First-principles data

Task: estimate the GGA-PBEsol result for the rubidium strontium bismuth bromide RbSrBiBr6 [P312, no. 149].
Answer: lowest optical phonon at the zone centre (negative if imaginary) 11.65 cm⁻¹, mean electronic relative permittivity 3.229, long-wavelength refractive index (mean over directions) 1.797 and birefringence (extraordinary less ordinary index) -0.098